- TiVWMn (space group F-43m, #216): r2SCAN meta-GGA Ti magnetic moment -0.10 μ_B, V magnetic moment 1.19 μ_B, W magnetic moment -0.35 μ_B, Mn magnetic moment 1.01 μ_B
- Mn2Pd5Pt (space group Pbam): r2SCAN meta-GGA Mn magnetic moment 4.16 μ_B, Pt magnetic moment 0.26 μ_B
- Ti3Ni2Pt (space group P2/m): r2SCAN meta-GGA Ni magnetic moment 0.23 μ_B
- C14H8CuN4S2 (space group C2/c, #15): r2SCAN+rVV10 Cu magnetic moment 0.68 μ_B
- Ni2PdCu6 (space group P-6m2, #187): r2SCAN meta-GGA Ni magnetic moment 0.40 μ_B
- CuMoTeO6 (space group P21212): r2SCAN+U+rVV10 Cu magnetic moment 0.74 μ_B
- Heusler TiMnCo2 (space group Fm-3m, #225): r2SCAN meta-GGA Ti magnetic moment -0.63 μ_B, Mn magnetic moment 3.35 μ_B, Co magnetic moment 1.42 μ_B
- Cu2TaF8 (space group P-3m1, #164): r2SCAN+U Cu magnetic moment 0.41 μ_B